Calculated properties

Compound, System, Theory, Remark, Result
a free-standing (001) film of 6 cation layers cut from tetragonal (P42/nmc) HfO2, "indexed on a 3.6 × 3.6 × 5.2 Å cell, with 1 HF taken up on each face per 25 Å² cell", r2SCAN+rVV10, "not checked against measurements; the film left that phase as it relaxed, and what it became depends on the search; sensitive to the arrangement of H", interlayer separation Δz between cation planes 1 and 2 (plane 1 on the higher-vacuum-level side) 2.657 Å; interlayer separation Δz between cation planes 2 and 3 (plane 1 on the higher-vacuum-level side) 2.656 Å; interlayer separation Δz between cation planes 3 and 4 (plane 1 on the higher-vacuum-level side) 2.655 Å; interlayer separation Δz between cation planes 4 and 5 (plane 1 on the higher-vacuum-level side) 2.655 Å; interlayer separation Δz between cation planes 5 and 6 (plane 1 on the higher-vacuum-level side) 2.645 Å
isolated slab with 5 metal-atom layers built from bulk P21/c ZrO2 in the (-111) orientation, "under -1.5% biaxial strain, clean surfaces", r2SCAN+rVV10, not checked against measurements, "cation sublattice layer spacing L1–L2 (L1 at the surface, both faces averaged) 3.200 Å; cation sublattice layer spacing L2–L3 (L1 at the surface, both faces averaged) 3.191 Å"
isolated slab with 5 metal-atom layers built from bulk ferroelectric Pca21 Hf0.5Zr0.5O2 in the (111) orientation, "polar axis c, Hf and Zr in alternate planes, at -1.5% biaxial strain, with 1 × (OH⁻ added on the positive face and H⁺ added on the negative face) per 44 Å² cell", r2SCAN+rVV10, not checked against measurements, interlayer spacing between cation layers 1 and 2 (numbered from the positively polarized surface) 2.994 Å; interlayer spacing between cation layers 2 and 3 (numbered from the positively polarized surface) 2.979 Å; interlayer spacing between cation layers 3 and 4 (numbered from the positively polarized surface) 2.991 Å; interlayer spacing between cation layers 4 and 5 (numbered from the positively polarized surface) 2.977 Å